Calculated properties

## Fe5B2Si (I4/mcm, tetragonal), substitutional manganese impurity at the iron site (4-fold site), 5% Mn doping
LDA results
density of electronic states g(E) within roughly 0.4 eV on either side of the Fermi level: 1.077 states/eV per atom
electron spin polarization in an energy window around EF: -26.55 %
net spin magnetic moment per cell: 23.93 Bohr magnetons
highest spin magnetic moment among all atomic sites: 1.603 Bohr magnetons

## RuNiSi2 (Pmn21)
PBE results
Voigt–Reuss–Hill shear modulus: 111.9 GPa
Hill Young's modulus EH: 281.5 GPa
isotropic Poisson ratio (VRH): 0.258
longitudinal acoustic velocity (polycrystalline average): 7.056 km/s
transverse acoustic velocity vT in polycrystalline form: 4.029 km/s
Debye temperature ΘD from the average sound velocity: 566.8 K

## SnGe (F-43m)
PBEsol results
length of lattice vector a: 6.109 angstrom
ρ_calc: 5.574 g/cm3
mean distance to the closest neighbouring atom: 2.645 angstrom
average distance from Ge to its 4 nearest neighbors: 2.645 angstrom

## GeSb2Se4 (R-3m, rhombohedral)
PBEsol results
length of lattice vector a: 3.869 angstrom
c-axis lattice parameter: 38.01 angstrom
ρ_calc: 6.392 g/cm3
mean distance to the closest neighbouring atom: 2.754 angstrom
separation of the closest pair of atoms: 2.687 angstrom

## In3AlN4 (P3m1)
PBEsol results
E_f: -0.3 eV/atom

## CdMnSeTe (R3m), (11-20) surface, 6.5 Å film
PBEsol results
remark: not the ground state
surface formation energy: 0.3 J m-2

## ordered Sn0.125Si0.375Ge0.5 (Pmm2, orthorhombic), substitutional arsenic impurity at the germanium site (next to 2 Si and 2 Sn), 12.5% As doping
r2SCAN results
theoretical HOMO-LUMO energy gap ΔEHL: 0.000 eV

## BaHCl (barium hydride chloride), (100) slab, roughly 9 Å in thickness, outermost Ba sites occupied by Sr
PBEsol results
electron affinity χ: 1.7 eV

## WAlAs(110) slab (I4mm, tetragonal), t_film = 4.6 Å
PBEsol results
theoretical VBM–CBM gap: 0.0 eV

## NaBaSrO6Cl (F-43m, cubic)
PBE results
average electron effective mass: 0.52 m₀

## orthorhombic tridymite (silica) (C2221, orthorhombic), (110) facet, t_film = 13.2 Å
LDA results
electron affinity χ: 5.4 eV
lab value: SiO2 (amorphous): electron affinity = 0.9 eV (298 K)

## LiScCoH5 (P4/nmm), neutral Co-on-Li antisite, 32-atom cell
revPBE results
theoretical HOMO-LUMO energy gap ΔEHL: 0.000 eV

## ordered Hf0.5Ti0.5Si(010) slab (P21/m, monoclinic), t_film = 7.4 Å
PBEsol results
electron work function: 3.6 eV

## tetragonal Zr2Fe(101) slab, t_film = 10.4 Å
PBEsol results
density of electronic states g(E) within roughly 0.2 eV on either side of the Fermi level: 1.228 states/eV per atom

## MgCaO2 (R-3m, rhombohedral), neutral vacancy on the magnesium sublattice, 28-site supercell, all Δμ = 0 relative to the elemental phases
SevenNet-l3i5 (machine-learned potential) results
ΔEf: 7.6 eV

## WO2 (tungsten dioxide), freestanding sheet
PBEsol results
theoretical largest gap near EF: 1.434 eV
theoretical HOMO-LUMO energy gap ΔEHL: 1.434 eV